tetragonal (P42/nmc) Hf0.5Zr0.5O2 with Gd on 6.25% of the cation sites and compensating vacancies on 1.56% of the O sites, clamped to the polar phase's (001) plane at +3% biaxial strain, in its own lowest orientation, one quasi-random Hf15Zr15Gd2O63 cell
functional: LDA
remark: the same calculation in r2SCAN+rVV10 missed its lab check; the tetragonal cell is distorted, and is tetragonal only on average
ΔE vs. polar Pca21 film: 50.3 meV per formula unit

short-circuited Pt(001)/PbZr₀.₅Ti₀.₅O₃(001)/Pt(001) capacitor with a tetragonal P4mm film, 17 cation planes thick, ending in PbO, ordered alloy, fcc Pt strained to fit the film, abrupt single-domain model, planes counted from the interface that the polarization points away from
functional: r²SCAN+rVV10
remark: not checked against measurements
out-of-plane polar cation–anion displacement in cation layer 13: 0.46 Å
out-of-plane polar cation–anion displacement in cation layer 14: 0.35 Å
out-of-plane polar cation–anion displacement in cation layer 15: 0.46 Å
out-of-plane polar cation–anion displacement in cation layer 16: 0.36 Å
out-of-plane polar cation–anion displacement in cation layer 17: 0.39 Å